| Formula | Case | Theory | Remark | Result |
|---|---|---|---|---|
| OH-terminated α-quartz SiO$_{2}$(0001) with 9.7 geminal OH groups per nm² | ordered monolayer of the silanetriol C8H20O3Si (O-H* + R-Si(OH)3 → O-Si(OH)2R* + H2O, R = octyl), 3.25 molecules per square nanometre, with 2 in the computational cell | rev-vdW-DF2 | this kind of calculation missed its lab check; such changes were mostly too negative; the silanes aren't cross-linked | change in work function on coating (the step in the vacuum level, with no band bending) -0.40 eV |
| α-Al$_{2}$O$_{3}$(0001) hydroxylated to 15.3 bridge-bonded OH per nm² | ordered monolayer of the silanetriol C18H40O3Si (O-H* + R-Si(OH)3 → O-Si(OH)2R* + H2O, R = octadecyl), 3.41 molecules per square nanometre, with 2 in the computational cell | optB88-vdW on rev-vdW-DF2 geometries | this kind of calculation missed its lab check; such changes were mostly too negative; the silanes aren't cross-linked | change in work function on coating (the step in the vacuum level, with no band bending) 1.00 eV |
| clean Cu(100) single-crystal surface | ordered monolayer of the thiol C12H26S (R-SH → RS* + ½ H2, R = dodecyl), 5.26 molecules per square nanometre, with 2 in the computational cell | r2SCAN+rVV10 on rev-vdW-DF2 geometries | this kind of calculation missed its lab check; without the metal adatoms that real thiolates bind; such changes were mostly too negative | change in work function on coating -1.87 eV |
| clean Ru(0001) single-crystal surface | ordered monolayer of the carboxylic acid C5H10O2 (R-COOH → RCOO* + ½ H2, R = butyl), 4.54 molecules per square nanometre, with 2 in the computational cell | r2SCAN+rVV10 on rev-vdW-DF2 geometries | this kind of calculation missed its lab check; such changes were mostly too negative | change in work function on coating -1.58 eV |
| bare (111)-oriented Cu$_{2}$O surface | ordered monolayer of the phosphonic acid C6H7O3P (R-PO(OH)2 → RPO3H* + H*, R = phenyl, H* on a surface anion), 4.84 molecules per square nanometre, with 3 in the computational cell | r2SCAN+rVV10 on rev-vdW-DF2 geometries | this kind of calculation missed its lab check; such changes were mostly too negative; a non-stoichiometric surface may be more stable; not every molecule is bonded to the surface; protons moved, so the layer isn't quite the equation's product; includes a rearrangement of the surface | change in work function on coating (the step in the vacuum level, with no band bending) -1.51 eV |
| clean monoclinic HfO$_{2}$($\bar{1}$11) | ordered monolayer of the thiol C18H38S (R-SH → RS* + H*, R = octadecyl, H* on a surface anion), 4.58 molecules per square nanometre, with 2 in the computational cell | r2SCAN+rVV10 on rev-vdW-DF2 geometries | this kind of calculation missed its lab check; such changes were mostly too negative; protons moved, so the layer isn't quite the equation's product | change in work function on coating (the step in the vacuum level, with no band bending) -0.62 eV |
| bare Co(0001) | ordered monolayer of the phosphonic acid C8H19O3P (R-PO(OH)2 → RPO3H* + ½ H2, R = octyl), 3.17 molecules per nm², 1 per cell | BEEF-vdW on rev-vdW-DF2 geometries | this kind of calculation missed its lab check; such changes were mostly too negative | change in work function on coating -0.93 eV |
| clean W(110) single-crystal surface | ordered monolayer of the phosphonic acid C4H11O3P (R-PO(OH)2 → RPO3H* + ½ H2, R = butyl), 4.72 molecules per square nanometre, with 1 in the computational cell | rev-vdW-DF2 | this kind of calculation missed its lab check; such changes were mostly too negative | change in work function on coating -3.17 eV |
| clean Mo(110) single-crystal surface | ordered monolayer of the carboxylic acid C19H38O2 (R-COOH → RCOO* + ½ H2, R = octadecyl), 3.58 molecules per square nanometre, with 1 in the computational cell | BEEF-vdW on rev-vdW-DF2 geometries | this kind of calculation missed its lab check; such changes were mostly too negative; a carboxylate has bent over, and binds through its carbon too | change in work function on coating -0.71 eV |
| bare anatase TiO2(101) | ordered monolayer of the thiol C11H24OS (R-SH → RS* + H*, R = 11-hydroxyundecyl, H* on a surface anion), 2.58 molecules per nm², 1 per cell | optB88-vdW on rev-vdW-DF2 geometries | this kind of calculation missed its lab check; such changes were mostly too negative; protons moved, so the layer isn't quite the equation's product | change in work function on coating (the step in the vacuum level, with no band bending) -1.66 eV |
| bare (10$\bar{1}$0)-oriented GaN surface | ordered monolayer of the thiol C12H26S (R-SH → RS* + H*, R = dodecyl, H* on a surface anion), 3.04 molecules per square nanometre, with 1 in the computational cell | r2SCAN+rVV10 on rev-vdW-DF2 geometries | this kind of calculation missed its lab check; such changes were mostly too negative | change in work function on coating (the step in the vacuum level, with no band bending) -0.06 eV |
| clean monoclinic ZrO$_{2}$($\bar{1}$11) | ordered monolayer of the carboxylic acid C13H26O2 (R-COOH → RCOO* + H*, R = dodecyl, H* on a surface anion), 4.51 molecules per square nanometre, with 2 in the computational cell | rev-vdW-DF2 | this kind of calculation missed its lab check; such changes were mostly too negative | change in work function on coating (the step in the vacuum level, with no band bending) -1.31 eV |
| 4H-SiC(0001), with one OH on each top Si atom | ordered monolayer of the silanetriol C18H40O3Si (O-H* + R-Si(OH)3 → O-Si(OH)2R* + H2O, R = octadecyl), 3.49 molecules per square nanometre, with 2 in the computational cell | optB88-vdW on rev-vdW-DF2 geometries | this kind of calculation missed its lab check; on the hexagonally stacked one of this polytype's two terraces; such changes were mostly too negative; the silanes aren't cross-linked; a proton has passed between the heads, so the equation gives their average form | change in work function on coating (the step in the vacuum level, with no band bending) 0.60 eV |
| clean Rh(111) single-crystal surface | ordered monolayer of the thiol C18H38S (R-SH → RS* + ½ H2, R = octadecyl), 5.36 molecules per square nanometre, with 1 in the computational cell | r2SCAN+rVV10 on rev-vdW-DF2 geometries | this kind of calculation missed its lab check; such changes were mostly too negative | change in work function on coating -1.95 eV |
| clean Au(111) single-crystal surface | ordered monolayer of the phosphonic acid C4H11O3P (R-PO(OH)2 → RPO3H* + ½ H2, R = butyl), 3.43 molecules per square nanometre, with 1 in the computational cell | rev-vdW-DF2 | this kind of calculation missed its lab check; such changes were mostly too negative; without the herringbone reconstruction | change in work function on coating -0.80 eV |
| dimerized Si(100)-(2×1) with each dimer atom's dangling bond saturated by one H | ordered monolayer of the alkene C13H27N (Si-H* + R-CH=CH2 → Si-CH2CH2R*, R = 11-aminoundecyl), 3.38 molecules per square nanometre, with 2 in the computational cell | BEEF-vdW on rev-vdW-DF2 geometries | this kind of calculation missed its lab check; such changes were mostly too negative | change in work function on coating (the step in the vacuum level, with no band bending) -1.37 eV |
| bare Ir(111) | ordered monolayer of the thiol C8H18S (R-SH → RS* + ½ H2, R = octyl), 3.93 molecules per nm², 1 per cell | optB88-vdW on rev-vdW-DF2 geometries | this kind of calculation missed its lab check; such changes were mostly too negative; noisy by about 0.05 eV | change in work function on coating -1.95 eV |
| clean Ta(110) single-crystal surface | ordered monolayer of the thiol C6H6S (R-SH → RS* + ½ H2, R = phenyl), 4.35 molecules per square nanometre, with 2 in the computational cell | BEEF-vdW on rev-vdW-DF2 geometries | this kind of calculation missed its lab check; such changes were mostly too negative | change in work function on coating -2.01 eV |